tetragonal Ni$_9$GeSb$_2$ (P4/mmm), substitutional Pt impurity at the Ni site (Pt$_\text{Ni}$) (site 4 of 4), 5.56% Pt doping
functional: DFT (LDA)
average DOS within approximately ±0.4 eV of the Fermi level: 0.686 states/eV per atom